DFT results

With rev-vdW-DF2, we obtain for an ordered monolayer of the alkyne C10H18 (R-C≡CH → RCC* + ½ H2, R = octyl) on unmodified RuAl (110) surface (molecular coverage 3.99 nm⁻², 1 per periodic cell) (remark: r2SCAN+rVV10's magnetism here may be an artefact) a number of gauche defects in the tails of 0 per cell, a number of adsorbate–surface bonds averaged over the molecules of 6 per molecule, an average C–Al bond length (molecule–surface) of 2.04 Å and an average C–Ru bond length (molecule–surface) of 2.18 Å.